- InZnAgPd (space group No. 216): GAM (remark: without LO-TO splitting) highest optical phonon frequency at Γ 165 cm-1